Calculated properties

| formula | symmetry | system | method | remark | result |
|---|---|---|---|---|---|
| triclinic Ti₅Sn₅O₁₄ (010) surface | P1 | - | PBEsol | may be polar | surface energy 0.5 J/m2 |
| Ni7GeSi16 | Fm-3m | (110) surface, no spin | r2SCAN | - | surface energy 1.0 J/m2 |
| monoclinic Y₄Ge₅Si₂ | P2/m | - | r2SCAN | - | formation energy -0.7 eV/atom |
| monoclinic Zn₁₅SnSi₁₆As₁₆P₁₆ | C2 | spin-restricted | r2SCANh | - | calculated band gap 0.6 eV |